Computed values

At the PBE0-D3(BJ)//ωB97X-D3(BJ) level, the gas-phase ion-pair formation e⁻ + Fe(CO)4(NCMe) → Fe(CO)3(NCMe)⁻ + CO⁺ + e⁻ (NCMe: acetonitrile) (remark: not checked against measurements; the double hybrid and the other functionals disagree) shows a thermochemical threshold energy at 0 K of 14.25 eV.

According to LAK on r²SCAN geometries, an In atom (neighbours O at 2.02, 2.11, 2.13, 2.17 and 2.45 Å; nearest metal In at 3.24 Å; 4.25 Å from the defect) at an O vacancy (charge +1; the missing O was bonded to 2 In and 1 Ga; nearest metals Ga at 1.9 Å, In at 2.2 Å, In at 2.6 Å, In at 3.5 Å and In at 3.7 Å) in amorphous mixed oxide of indium, gallium and zinc in the atomic proportions 3:1:1 (remark: a learned potential made the glass; it may ionize in a larger cell; this form is never the stable one in HSE06) has a net s spin on the atom (in its PAW sphere) of 0.012 electrons, a net p spin on the atom (in its PAW sphere) of 0.005 electrons and a net d spin on the atom (in its PAW sphere) of 0.001 electrons.

According to TASK on r²SCAN geometries, R3m-structured InGaZnO<sub>4</sub> with 7.7×10²⁰ Sb atoms per cubic centimeter in place of 6.25% of its Zn atoms (crystal with Ga and Zn in separate layers, periodic array of neutral dopants, at the undoped r2SCAN lattice, site symmetry m, no spin-orbit coupling) (remark: the same calculation in HSE06 missed its lab check) has a rise of the absorption edge (undoped host with as many electrons in rigid bands) of 0.922 eV, an optical effective mass (undoped host with as many electrons in rigid bands) of 0.402 m_e and a unscreened plasma energy (undoped host with as many electrons in rigid bands) of 1.62 eV.

At the ωB97M-V//ωB97X-D3(BJ) level, the gas-phase reaction SbO<sub>2</sub>Br⁻ → SbO<sub>2</sub>⁻ + Br (remark: not checked against measurements) shows a dissociation energy at 0 K of 1.86 eV.

At the CCSD(T)//ωB97X-D3(BJ) level, gaseous RuOCl4 (name: tetrachlorooxoruthenium) (remark: not checked against measurements) shows a vertical ionization energy of 10.66 eV, an adiabatic ionization energy (the cation is rearranged) of 10.41 eV, a vertical electron affinity of 3.69 eV, an adiabatic electron affinity of 4.44 eV and an anion vertical detachment energy of 4.71 eV.

At the GGA-PBEsol level, Fe_2 on clean monoclinic HfO<sub>2</sub>(-111) (lowest form found, unreacted with the surface) (remark: the same calculation in r2SCAN+rVV10 missed its lab check) shows an energy per atom relative to the bulk metal of 2.64 eV and a binding energy per atom against free atoms (positive if bound) of 3.02 eV.

At the rev-vdW-DF2 level, MeCpH adsorbed on Si-terminated PtSi(011) (axes b < a < c) (MeCpH: 1-methylcyclopentadiene) shows a shortest bond from adsorbate C to surface Si of 1.94 Å and a longest C-C bond length within the adsorbate of 1.56 Å.

According to r²SCAN+rVV10, barium-doped ZrO<sub>2</sub>, monoclinic P21/c polymorph, 6.25% cation-site substitution, 3.12% of O sites vacant as compensation (clamped to the polar phase's (001) plane at +2% biaxial strain, in its own lowest orientation, one quasi-random Zr30Ba2O62 cell) has a mean Born effective charge of Ba of 2.89 e, a mean Born effective charge of Zr of 5.27 e and a mean Born effective charge of O of -2.64 e.

At the rev-vdW-DF2 level, the transition state for O penetration into the Al(111) surface (2.0 O atoms/nm², between its most stable site on the surface and that up to 2.15 Å deep) shows a largest displacement of a host atom of 0.50 Å and a strain energy of the host lattice of 0.53 eV.

According to r²SCAN+rVV10, a slab model of the orthorhombic Pbcn ZrO<sub>2</sub> (110) surface (free-standing, 3 cation layers) (indexed on a 5.0 × 5.6 × 5.2 Å cell, bare) (remark: not checked against measurements; the Pbcn crystal isn't quite a minimum; it may have no barrier to the lower form; only metastable) has a polar displacement of the cations relative to the anions in the film's middle (in-plane magnitude) of 0.084 Å and a polar displacement of the cations relative to the anions in the film's middle (out-of-plane magnitude) of 0.000 Å.

According to PBEsol ΔSCF on r²SCAN+rVV10 geometries, a C atom (in C4F5; bonded to 2 C, and to Si of the surface) of reacted hexafluorobutadiene (split into C4F5 (on Si) and F (on Si)) on H-terminated Si(100)-(2×1) (one H per dimer atom) (coverage 0.85 per nm²) (remark: its lab check passed, but had no case like this; other products may be lower) has a core-level C 1s binding energy (from the vacuum level of the adsorbate-free surface, calibrated to one measured line) of 289.51 eV.

According to PBE0-D3(BJ)//ωB97X-D3(BJ), the gas-phase dissociative ionization e⁻ + GeH2(thf) → GeH2 + THF⁺ + 2 e⁻ (thf: tetrahydrofuran) (remark: not checked against measurements) has a thermochemical threshold energy at 0 K of 9.82 eV.

At the r²SCAN+rVV10 level, the reaction P=O + NH3 → P(NH2)-OH of one molecule with one P=O bond in borophosphosilicate glass with a 3:2:14 molar ratio of boron to phosphorus to silicon (model composition Si<sub>28</sub>B<sub>6</sub>P<sub>4</sub>O<sub>75</sub>) (at one 1.45 Å bond picked as typical, with the attacked P bonded to O at 1.45, O at 1.56, O at 1.56 and O at 1.58 Å, and the double bond's O to 1 P) (remark: the glass is a bond-switching model) shows a zero-point correction to the transition-state energy (relative to the free gas and the empty glass) of 0.01 eV and a zero-point correction to the reaction energy (from the free gas and the empty glass) of 0.13 eV.

At the HSE06 hybrid DFT level, the (V<sub>In</sub>–Zn<sub>In</sub>) defect complex in cubic In<sub>2</sub>O<sub>3</sub> (charge -1, spin 1/2, on the In site with 6 O at a mean 2.18 Å and the In site with 6 O at a mean 2.19 Å, about C1 symmetry, nucleus: In with 6 O at 2.11 to 2.47 Å, 2.47 Å from the atom with the most spin) shows a quadrupole coupling eQVzz/h of ¹¹⁵In of 293 MHz, a field-gradient asymmetry η of 0.30, a net spin on the atom (in its Voronoi cell) of -0.002 electrons, a net s spin on the atom (in its PAW sphere) of -0.001 electrons and a net p spin on the atom (in its PAW sphere) of -0.001 electrons.

According to ωB97M-V//r²SCAN+rVV10, the reaction Ru(chd)(CO)3 → Ru(chd)(CO)2* + CO (Ru(chd)(CO)3 = tricarbonyl(1,3-cyclohexadiene)ruthenium) on OH- and NH-terminated β-Si<sub>3</sub>N<sub>4</sub>(0001) (6.0 OH/nm², 6.0 NH/nm²) (1.50 nm² cell) (remark: r2SCAN+rVV10 missed its lab check on barriers; the slab has a lower form) has an activation barrier (from the adsorbed state) of 1.45 eV and a transition-state energy (relative to the separated reactants) of 0.73 eV.

According to r²SCAN+rVV10, AsH<sub>3</sub> on the pristine bixbyite Y<sub>2</sub>O<sub>3</sub> (111) surface (coverage 0.52 per nm², intact) (remark: at best metastable, as a reacted form is lower in r2SCAN+rVV10) has a net Bader charge on the adsorbate of 0.00 e and a vacuum level shift on adsorption of -0.14 eV.

According to DD-r²SCAN, interstitial N in alpha-quartz SiO2 [P3221] (net spin 1 μB at charge -2 and 0 μB at charge -3, in a metastable form at charge -2) (remark: one charge is never the lowest (negative U); an unsure charge correction; one vibration describes it poorly; such values missed their lab check) has a Huang Rhys factor (charge -2, from the geometry of charge -3) of 57, an effective phonon energy (charge -2, along the -2/-3 configuration coordinate) of 32 meV, a Huang Rhys factor (charge -3, from the geometry of charge -2) of 100, an effective phonon energy (charge -3, along the -2/-3 configuration coordinate) of 23 meV and an emission width at 0 K (hole capture at charge -3) of 0.57 eV.

At the RPBE//rev-vdW-DF2 level, cyclo[CH(SiCl<sub>3</sub>)CHCHCHCH]* decomposition to (Cp)* and SiCl<sub>3</sub>* over Si-terminated TiSi(210) (indexed with b < c < a) (remark: the reactant is unbound in this method, so this means little) shows an activation barrier from the adsorbed reactant of 1.15 eV.

According to r2SCAN meta-GGA, an In atom (bonded to 6 O; 3.80 Å from the defect) at an O vacancy (charge 0; the missing O was bonded to 4 Zn; nearest metals Zn at 1.5 Å, Zn at 1.8 Å, Zn at 2.0 Å, Zn at 2.4 Å and Zn at 3.2 Å) in a-In-Zn-O (cation ratio In:Zn = 1:5) (remark: not checked against measurements; a learned potential made the glass; with the core hole its sign may differ) has an initial-state In 1s binding-energy shift (relative to its element's mean in the defect-free film) of 0.05 eV and an initial-state In 1s binding-energy shift (relative to the same atom without the defect) of -0.01 eV.

At the HSE06 ΔSCF on r²SCAN+rVV10 geometries level, a Cl atom (bonded to Si, and to In of the surface) of intact adsorbed Si2Cl6 on InGaZnO<sub>4</sub> (amorphous, 6.9 surface OH per nm²) (coverage 0.86 per nm²) (remark: not checked against measurements; one small patch, and a learned potential made the glass; the surface is metastable, as it has a lower form; at best metastable, as a reacted form is lower; a bond of the surface opens) shows a core-level Cl 2p3/2 binding-energy shift (relative to Cl bonded to Si in gaseous Si2Cl6) of -1.75 eV.

According to r²SCAN-D4//ωB97X-D3(BJ), the homogeneous gas reaction in which TiI4 and BCl3 swap ligands to yield TiClI3 and BCl2I (remark: not checked against measurements) has a transition-state enthalpy at 298 K (relative to the separated reactants, singlet path, step 1 of 2) of 41.6 kJ/mol.

According to r2SCAN meta-GGA, monoclinic (P21/c) ZrO2 with K on 6.25% of the cation sites and compensating vacancies on 4.69% of the O sites (stress-free, one quasi-random Zr30K2O61 cell) (remark: not checked against measurements) has a shortest edge of the pseudocubic cell of 5.141 Å, a middle edge of the pseudocubic cell of 5.251 Å and a longest edge of the pseudocubic cell of 5.355 Å.

According to r²SCAN+rVV10, an O atom (bonded to H and O, and to Ti of the surface) of intact adsorbed H2O2 on clean C54 TiSi<sub>2</sub>(001) surface (coverage 0.64 per nm²) (remark: the thin slab distorts; the surface is metastable, as it has a lower form; at best metastable, as a reacted form is lower) has a bond length O-H of 0.97 Å, a bond length O-O of 1.49 Å, a bond length O-Ti (to the surface) of 2.14 Å and a height above the adsorbate-free surface's top heavy atom of 2.1 Å.

At the PBEsol + Landauer transport level, interstitial C at the asymmetric 64° grain boundary (8 -9 1 12)/(3 2 -5 -18) in hcp Ru (site ranked 1 of 106 from the most stable by a learned potential, 0.8 solute atoms per nm²) (remark: the same calculation in r2SCAN missed its lab check on pure metals' clean boundaries) shows a specific resistance added to the clean boundary's of 0.018 fΩ m², a specific resistance of 0.709 fΩ m², a mean electron reflection probability (incident from the (8 -9 1 12) grain) of 54.0 %, a mean electron reflection probability (incident from the (3 2 -5 -18) grain) of 55.8 % and a Landauer conductance per area of 0.7742 ×10¹⁵ S/m².

According to r²SCAN+rVV10, perovskite SrHfO<sub>3</sub> with 1 Hf replaced by Sc and 1 O by F in a supercell of 8 formula units (lowest arrangement found, stress-free, space group P1, pseudocubic axes a ≤ b ≤ c) (remark: this method missed its lab check) has a soft-mode frequency along a of 241 cm-1, a soft-mode frequency along b of 134 cm-1, a soft-mode frequency along c of 226 cm-1, a soft-mode share of the ionic permittivity along a of 0.18, a soft-mode share of the ionic permittivity along b of 0.16 and a soft-mode share of the ionic permittivity along c of 0.12.

At the r²SCAN+rVV10 on rescaled rev-vdW-DF2 geometries level, substitutional Ge on the Ni site 0.7 Å below the Ni-terminated δ-Ni<sub>2</sub>Si(100) surface (axes b < a < c, Ge relaxes off the site) (remark: the same calculation in rev-vdW-DF2 missed its lab check on pure metals; reference state: a host atom moved far off its site) shows a segregation energy (from the like site 3.8 Å deep, negative if this site is favored) of -1.34 eV.

According to r²SCAN+rVV10, Ca-V co-doped wurtzite AlN with 33.3% Ca and 16.7% V on the cation sites (stress-free, one quasi-random Al24Ca16V8N48 cell, single domain) (remark: not checked against measurements) has a piezoelectric constant e33 of 0.77 C/m², a piezoelectric constant e31 of -0.73 C/m², a piezoelectric constant e15 of -0.41 C/m² and a piezoelectric constant e31,f of a clamped film of -1.09 C/m².

At the B2GP-PLYP-D3(BJ)//ωB97X-D3(BJ) level, the dipolar dissociation (DD) channel e⁻ + BH<sub>3</sub>(NH<sub>3</sub>) → H⁻ + [BH<sub>2</sub>(NH<sub>3</sub>)]⁺ + e⁻ (gas phase) (remark: not checked against measurements) shows a thermochemical threshold energy at 0 K of 9.30 eV.

At the r²SCAN ΔSCF on r²SCAN+rVV10 geometries level, a surface Al atom (bonded to 6 Ru and 3 Al, and to F of the adsorbate; level with the adsorbate-free surface's top heavy atom) beside reacted CF2 (split into CF (on Ru) and F (on Al)) on bare (110) face of RuAl (coverage 1.00 per nm²) (remark: its lab check passed, but had no case like this; its calibration, in a metal, may not carry over; other products may be lower) shows a core-level Al 2p3/2 binding energy (from the Fermi level, calibrated to one measured line) of 72.74 eV.

According to HSE06 on r²SCAN+rVV10 geometries, a rocksalt (RS) AlN supercell with substitutional doping of 8.33 Be per 100 cations and 8.33 O per 100 anions (stress-free, one quasi-random Al44Be4N44O4 cell) (remark: not checked against measurements) has a highest filled level relative to the wurtzite phase's (aligned at the anions) of 0.85 eV and a lowest empty level relative to the wurtzite phase's (aligned at the anions) of 1.45 eV.

At the r2SCAN meta-GGA level, an O vacancy near the interface of amorphous Al2O3 on amorphous InGaZnO4 (3.9 Å into the amorphous InGaZnO4 from interface 2, at a site bonded to 3 Ga + 1 Zn) (remark: one site in one model; shallow levels aren't counted; a lower structure may be missing) shows a stable charge across the gap of amorphous InGaZnO4 of 2 e.

According to optB88-vdW//rev-vdW-DF2, CHCO/Rh(111) (remark: the same calculation in rev-vdW-DF2 missed its lab check) has a formation energy (against CH4(g), H2O(g) and H2(g)) of 2.41 eV.